First-principles data

Formula & Case & Method & Remark & Arrhenius activation energy E$_{a}$,des for desorption of the intact molecule, T = 250 °C [eV] & log10 k$_{des}$ (k$_{des}$ in s⁻¹) for desorption of the intact molecule at 150 °C & log10 k$_{des}$ (k$_{des}$ in s⁻¹) for desorption of the intact molecule at 250 °C \\
\hline
amorphous SiO2 with 4.1 OH per nm² & tetrakis(dimethylamido)molybdenum adsorbed on a full inhibitor layer of (dimethylamino)trimethylsilane (bound by SiMe3(NMe2) + H* → SiC3H9* + C2H7N; 2.8 per nm²), less one molecule per cell,, 1.45 nm² cell & transition-state theory on HSE06-D3(BJ)//r²SCAN+rVV10 & not checked against measurements; one patch of a glass that a learned potential made; the slab has a lower form; with estimated vibrations & 0.65 & 10.9 & 12.4 \\